Computed values

[PBEsol on r²SCAN geometries] V atom inserted into amorphous Ru50Ti50, geometry-optimized from the largest cavities, site average (remark: not checked against measurements; a learned potential made the glass; other atoms move most in some hops): saddle-point solution energy of the lowest-barrier hop vs. bulk V = 1.26 eV
[r²SCAN] antimony interstitial in amorphous Ti37Al27C36, geometry-optimized from the largest cavities, site average (remark: this method missed its lab check; a learned potential made the glass; other atoms move most in some hops; an estimate, as the glass settled further at some sites; single hops understate the barrier to diffusion): saddle-point solution energy of the lowest-barrier hop vs. bulk Sb = 2.93 eV
[RPBE on r²SCAN geometries] an extra Nb atom in amorphous TaC, relaxed from the largest voids, mean over sites (remark: the same calculation in r2SCAN missed its lab check; a learned potential made the glass; an estimate, as the glass settled further at some sites; the glass settled further at some sites; other atoms move most in some hops; single hops understate the barrier to diffusion): saddle-point solution energy of the lowest-barrier hop vs. bulk Nb = 0.83 eV
[RPBE on r²SCAN geometries] an extra La atom in amorphous Zr41Si11N48, relaxed from the largest voids, mean over sites (remark: the same calculation in r2SCAN missed its lab check; a learned potential made the glass; other atoms move most in some hops; an estimate, as the glass settled further at some sites; single hops understate the barrier to diffusion): saddle-point solution energy of the lowest-barrier hop vs. bulk La = 1.61 eV
[PBEsol on r²SCAN geometries] aluminum interstitial in amorphous Ta2N, geometry-optimized from the largest cavities, site average (remark: the same calculation in r2SCAN missed its lab check; a learned potential made the glass; a lower path may be missing; other atoms move most in some hops; the glass settled further at some sites; an estimate, as the glass settled further at some sites; single hops understate the barrier to diffusion): saddle-point solution energy of the lowest-barrier hop vs. bulk Al = 2.06 eV
[RPBE on r²SCAN geometries] antimony interstitial in amorphous W50Si20N30, geometry-optimized from the largest cavities, site average (remark: the same calculation in r2SCAN missed its lab check; a learned potential made the glass; a lower path may be missing; an estimate, as the glass settled further at some sites; other atoms move most in some hops; single hops understate the barrier to diffusion): saddle-point solution energy of the lowest-barrier hop vs. bulk Sb = 2.89 eV
[RPBE on r²SCAN geometries] tantalum interstitial in amorphous Ru80P20, geometry-optimized from the largest cavities, site average (remark: not checked against measurements; a learned potential made the glass; other atoms move most in some hops): saddle-point solution energy of the lowest-barrier hop vs. bulk Ta = 0.97 eV
[PBEsol on r²SCAN geometries] gallium interstitial in amorphous Ru46W28N26, geometry-optimized from the largest cavities, site average (remark: the same calculation in r2SCAN missed its lab check; a learned potential made the glass; the glass settled further at some sites; an estimate, as the glass settled further at some sites; single hops understate the barrier to diffusion): saddle-point solution energy of the lowest-barrier hop vs. bulk Ga = 1.15 eV